{"formula": "electron-impact fragmentation of PbCl4 gas into the cation PbCl3⁺ and the atomic anion Cl⁻", "xc": "r²SCAN-D4//ωB97X-D3(BJ)", "remark": "not checked against measurements", "thermochemical threshold energy at 0 K [eV]": 8.25}
{"formula": "the gas-phase ion-pair formation e⁻ + SbF3 → SbF2⁺ + F⁻ + e⁻", "xc": "CCSD(T)//ωB97X-D3(BJ)", "remark": "not checked against measurements", "thermochemical threshold energy at 0 K [eV]": 10.30}
{"formula": "gas-phase dissociative electron attachment e⁻ + AlEtCl2 → AlCl2 + C2H5⁻", "xc": "PBE0-D3(BJ)//ωB97X-D3(BJ)", "remark": "not checked against measurements", "thermochemical threshold energy at 0 K [eV]": 3.56}
{"formula": "the gas-phase dissociative ionization e⁻ + WO(NH2)2 → W(NH2)2⁺ + O + 2 e⁻", "xc": "PBE0-D3(BJ)//ωB97X-D3(BJ)", "remark": "not checked against measurements", "thermochemical threshold energy at 0 K [eV]": 14.20}
{"formula": "gas-phase dissociative electron attachment e⁻ + n-C3F7OCH3 → CH3OCFCF2CF3⁻ + F", "case": "parent molecule: heptafluoropropyl methyl ether", "xc": "ωB97M-V//ωB97X-D3(BJ)", "remark": "not checked against measurements", "thermochemical threshold energy at 0 K [eV]": 3.54}
{"formula": "gas-phase dissociative ionization e⁻ + n-C3F7OCH3 → CF3CF2CF2OCH2⁺ + H + 2 e⁻", "case": "parent molecule: heptafluoropropyl methyl ether", "xc": "r²SCAN-D4//ωB97X-D3(BJ)", "thermochemical threshold energy at 0 K [eV]": 12.22}
{"formula": "the gas-phase dissociative ionization e⁻ + nPrCHO → CH3CH2CHCHO + H⁺ + 2 e⁻", "case": "parent molecule: butanal", "xc": "ωB97M-V//ωB97X-D3(BJ)", "thermochemical threshold energy at 0 K [eV]": 17.24}
{"formula": "gas-phase dissociative electron attachment e⁻ + (CF3CO)2O → CF3C(O)OCO⁻ (as loosely held pieces) + CF3", "case": "parent molecule: trifluoroacetic anhydride", "xc": "B2GP-PLYP-D3(BJ)//ωB97X-D3(BJ)", "remark": "not checked against measurements", "thermochemical threshold energy at 0 K [eV]": -0.51}
{"formula": "electron-impact ion-pair formation from gas-phase BH2(SiH3) yielding BH2⁺ and SiH3⁻", "xc": "r²SCAN-D4//ωB97X-D3(BJ)", "remark": "not checked against measurements", "thermochemical threshold energy at 0 K [eV]": 10.68}
{"formula": "gas-phase dissociative electron attachment e⁻ + Sn(OMe)2 → Sn(OMe)⁻ + OCH3", "xc": "CCSD(T)//ωB97X-D3(BJ)", "remark": "not checked against measurements", "thermochemical threshold energy at 0 K [eV]": 2.66}
{"formula": "dissociative electron attachment to gas-phase SiF3(OAc) yielding F⁻ and SiF2(OAc)", "xc": "PBE0-D3(BJ)//ωB97X-D3(BJ)", "remark": "not checked against measurements", "thermochemical threshold energy at 0 K [eV]": 3.49}
{"formula": "the gas-phase dissociative ionization e⁻ + SiMeF2 → SiF2⁺ + CH3 + 2 e⁻", "xc": "r²SCAN-D4//ωB97X-D3(BJ)", "remark": "not checked against measurements", "thermochemical threshold energy at 0 K [eV]": 12.38}
{"formula": "dissociative electron attachment to gas-phase (CF3CO)2O yielding CF3C(O)OC(O)CF2⁻ + F", "case": "parent molecule: trifluoroacetic anhydride", "xc": "r²SCAN-D4//ωB97X-D3(BJ)", "remark": "not checked against measurements", "thermochemical threshold energy at 0 K [eV]": 2.18}
{"formula": "gas-phase dissociative ionization e⁻ + Co(OMe) → Co⁺ + OCH3 + 2 e⁻", "xc": "PBE0-D3(BJ)//ωB97X-D3(BJ)", "remark": "not checked against measurements; a ground state's spin is unsure", "thermochemical threshold energy at 0 K [eV]": 10.41}
{"formula": "formation of a rearranged OAc⁺ ion via e⁻ + AcOH → OAc⁺ + H + 2e⁻ in the gas phase", "case": "parent molecule: acetic acid", "xc": "CCSD(T)//ωB97X-D3(BJ)", "thermochemical threshold energy at 0 K [eV]": 12.32}
{"formula": "dissociative electron attachment to gas-phase Sc(OH) giving OH⁻ and Sc", "xc": "CCSD(T)//ωB97X-D3(BJ)", "remark": "not checked against measurements", "thermochemical threshold energy at 0 K [eV]": 3.33}